Formula, System, Method, Remark, Site-averaged aa component of the Ta Born effective charge tensor [e], Mean Ta BEC along b [e], Mean Ta Born charge Z* parallel to the c axis [e], Site-averaged aa component of the O Born effective charge tensor [e], Mean O BEC along b [e], Mean O Born charge Z* parallel to the c axis [e]
rutile TiO2 with 1 Dy for Ti and 1 Ta for Ti in 16 formula units, "lowest arrangement found, stress-free, space group Cm, the ideal rutile cell's axes a ≤ b", PBEsol on r2SCAN+rVV10 geometries, not checked against measurements; the rutile cell can't hold a distortion that may lower it, 7.42, 7.42, 8.60, -3.06, -3.06, -3.64